## InGaZnO4 in the amorphous phase, O atom (bonded to 3 In; 3.19 Å from the defect) at an O vacancy holding one H (charge -1; as H on metal; the missing O was bonded to 2 In and 1 Ga; nearest metals In at 1.9 Å, In at 2.5 Å, Ga at 3.1 Å, Ga at 3.7 Å and Ga at 3.8 Å)
HSE06 on r²SCAN geometries results
remark: such values missed their lab check; a learned potential made the glass; it may ionize in a larger cell; metals trap two of the electrons, and in HSE06 such forms are almost never as stable as charge +1; the sign means little, as η is near 1
¹⁷O QCC (C_Q): 5.35 MHz

## amorphous oxide with a metal composition of In:Ga:Zn = 1:2:1, In atom (neighbours O at 2.03, 2.13, 2.15, 2.17 and 2.24 Å; nearest metal Ga at 3.17 Å; 4.13 Å from the defect) at an O vacancy (charge +1; the missing O was bonded to 1 In, 2 Ga and 1 Zn; nearest metals Ga at 1.9 Å, Zn at 2.0 Å, In at 2.3 Å, Ga at 2.5 Å and Ga at 3.1 Å)
LAK on r²SCAN geometries results
remark: a learned potential made the glass; this form is never the stable one in HSE06
N_s↑ − N_s↓ in the atom's PAW sphere: 0.004 electrons
p spin population ρ_p inside the atom's PAW sphere: 0.001 electrons
d spin density integrated over the atom's PAW sphere: 0.001 electrons

## gas-phase dissociation CHCl=CHCl⁺ → CHClCCl + H⁺, parent molecule: (Z)-1,2-dichloroethylene
ωB97M-V//ωB97X-D3(BJ) results
remark: not checked against measurements; the ion is twisted about the double bond
dissociation energy (T = 0 K): 8.75 eV

## Si(100)-(2×1):H with one H per dimer atom, reaction Si-H* + SiMe3(NMe2) → Si-SiMe3* + HNMe2 (SiMe3(NMe2) = (dimethylamino)trimethylsilane), slab cell with a surface area of 1.18 nm²
optB88-vdW//r²SCAN+rVV10 results
remark: not checked against measurements
reaction energy to the adsorbed products, relative to the separated reactants: -0.37 eV
reaction energy to the fully separated products, referenced to the separated reactants: 0.01 eV
energy cost of desorbing the volatile by-product: 0.38 eV

## intermetallic Al2Y in Fd-3m, #227, interstitial Y (Y_i)
PBEsol results
remark: not checked against measurements; its lowest form is Y on Al's site plus Al interstitial
effective E_f of the defect in stoichiometric material at 300 °C: 4.60 eV
E_b for Y on Al's site and Al interstitial (positive means attraction): 0.78 eV

## amorphous In-Ga-Zn oxide (In:Ga:Zn = 1:1:2), O atom (bonded to 3 In; 3.09 Å from the defect) at an O vacancy holding one H (charge +1; as H on metal; the missing O was bonded to 1 In, 1 Ga and 2 Zn; nearest metals Zn at 1.9 Å, Zn at 1.9 Å, In at 2.3 Å, Ga at 2.9 Å and Ga at 3.6 Å)
r²SCAN results
remark: such values missed their lab check; a learned potential made the glass
¹⁷O QCC (C_Q): 2.95 MHz
electric-field-gradient (EFG) asymmetry η: 0.14

## interstitial In in amorphous Si4O5N2, lowest-energy site per supercell, averaged over supercells
HSE06 on r²SCAN geometries results
remark: not checked against measurements; a learned potential made the glass
charge-state transition level (+3/+2) referenced to the VBM: 0.05 eV
charge-state transition level (+2/+1) referenced to the VBM: 0.60 eV

## α-AlF3(11-20), reaction Al* + 3 F* + CH4(g) → Al vacancy + AlF2(CH3)(g) + HF(g) at a top Al atom (originally bonded to 5 F), 1.39 nm² cell
ωB97M-V//r²SCAN+rVV10 results
remark: r2SCAN+rVV10 missed its lab check on which materials etch
net reaction energy per atom removed: 5.75 eV

## interstitial O near the SiO2/Si(110) interface, interface 1, 0.3 Å deep in Si, 3 bonded Si neighbours when charged +2, 2 when charged 0
HSE06 results
remark: one site in one model; one charge is only metastable; its depth differs with its charge; this method missed its lab check
thermodynamic transition level ε(+2/0) relative to the Si valence band maximum: -0.66 eV
E_CBM(Si) − ε(+2/0): 1.79 eV
thermodynamic transition level ε(+2/0) relative to the valence band maximum of amorphous SiO2: 2.87 eV
trap level (+2/0) below E_C of a-SiO2: 4.60 eV
thermodynamic transition level ε(+1/0) relative to the Si valence band maximum: -1.47 eV
E_CBM(Si) − ε(+1/0): 2.59 eV

## amorphous HfO2 bearing 6.7 OH groups per square nanometer, C atom (in C8H25HfN4; bonded to 3 H and N; one of 8 alike) of reacted Hf(NMe2)4 (turned into C8H25HfN4 (with H from the slab, on Hf and O)), adsorbed at an areal density of 0.84/nm²
HSE06 ΔSCF on r²SCAN+rVV10 geometries results
remark: not checked against measurements; one small patch, and a learned potential made the glass; other products may be lower
C 1s binding energy shift relative to C bonded to 3 H and one N in gas-phase TDMAH: -0.64 eV

## B-substituted wurtzite AlN (8.33% cation-site substitution), (0001) thin film under +1% biaxial strain, one quasirandom Al44B4N48 supercell
r²SCAN results
remark: the same calculation in HSE06 missed its lab check
calculated energy band gap (counting any defect levels): 4.75 eV

## vacant Si site on the Si-terminated (100) facet of HfSi (structure type FeB), most stable bulk-truncated termination
PBEsol results
remark: not checked against measurements; its lowest form is 2 × Si vacancy plus Si adatom; this ideal face wouldn't be stable in equilibrium
effective formation energy, measured from the perfectly stoichiometric bulk crystal at 300 °C: 0.12 eV